## monoclinic Y2MoO6
r2SCAN+U+rVV10 results
crystal density: 5.42 g/cm^3
decomposition energy ΔEd (compound minus competing phases): -67 meV per atom

## Rb3Tl7Bi4 (C2/m)
r2SCAN+rVV10 results
crystal density: 8.50 g/cm^3
decomposition energy ΔEd (compound minus competing phases): 7 meV per atom
cohesive energy of the solid: 2.32 eV per atom
DOS at the Fermi level: 0.32 per eV per atom

## AgIn2AsS2 (I-4m2)
HSEsol results
magnetic moment: 0.0 μB per atom

## AuBe2 (Fd-3m)
G₀W₀@r2SCAN results
G0W0 quasiparticle lifetime of electrons 2 eV above the Fermi level: 21.3 fs
electron IMFP at 2 eV (G0W0): 20.6 nm
electron IMFP at 5 eV (G0W0): 4.9 nm
τh at 2 eV (G₀W₀): 15.4 fs
inelastic mean free path (IMFP) of 2 eV holes from G₀W₀: 11.8 nm

## Y3Pd4 (R-3)
DFT (PBEsol) results
logarithmic average phonon frequency ω_log: 8.7 meV
λ⟨ω²⟩: 33 meV²

## PrVO3 (P21/c)
r2SCAN+U results
ΔHf: -3.2 eV per atom

## δ′-SrSiO3 (P21/c)
Boltzmann equation in r2SCAN results
off-diagonal share of the lattice thermal conductivity at 300 K from r2SCAN Boltzmann transport: 18.00 %
max-to-min anisotropy ratio of the phonon thermal conductivity at 300 K from r²SCAN BTE calculations: 1.28
minimum over directions of the lattice thermal conductivity κl at 300 K from r2SCAN Boltzmann transport: 1.88 W m⁻¹ K⁻¹
average phonon linewidth-to-frequency ratio at 300 K from the Boltzmann transport equation with r2SCAN: 2.40 %
average lattice thermal conductivity at 300 K (r2SCAN): 2.17 W m⁻¹ K⁻¹

## BeZnGe2As4 (I-4), (110) surface
DFT (r2SCAN) results
surface energy γ: 0.8 J/m²

## SiTe2 (P-3m1)
vdW-DF-cx results
ΔHf: 0.0 eV per atom

## B4C (Cm)
a fit to the RPA's screening (on r2SCAN's bands) results
screening parameter: 1.50 Å⁻¹

## In2SbAs (P-4m2)
r2SCAN+rVV10 results
compression modulus: 52 GPa

## (015)-oriented Ni2Rh surface (Immm)
DFT (r2SCAN) results
work function φ: 4.7 eV

## YHf5N6 (C2/m)
DFT (r2SCAN) results
volume: 12 Å^3/atom

## La2PtAl6Ge4 (R-3m)
DFT (r2SCAN) results
width of the photon-energy interval showing hyperbolic behaviour: 0.10 eV
CIE 1976 a,b chroma: 5
lightness L*: 74
a* (redness/greenness): 5
b* (yellowness/blueness): 2
minimum plasma energy over polarizations: 2.10 eV

## (010)-oriented Zn3SeS2 surface (Cc)
r2SCAN+rVV10 results
surface energy γ: 0.6 J/m²

## Li5Ti8O16 (P1), start: PBEsol
G₀W₀@PBEsol results
G_0W_0(PBEsol) QP spectral weight Z at the Fermi energy: 0.555
G0W0 band narrowing at the Fermi level (PBEsol starting point): -3 %
occupied band width W_occ (G0W0 starting from PBEsol): 0.94 eV